Calculated properties

| crystal | space group | case | method | result | measured |
|---|---|---|---|---|---|
| Pb2V2O11Se2 | P-1, triclinic | at the r²SCAN equilibrium geometry | PBEsol+DMFT at 600 K, paramagnetic | calculated VBM–CBM gap 2.2 eV | Pb2V2O11Se2 (triclinic): band gap = 2.39 eV |
| KH | Fm-3m, cubic | - | AM05 | heat of formation -0.2 eV per atom | formation enthalpy = -57.74 kJ/mol, or -0.2992 eV/atom (298 K) |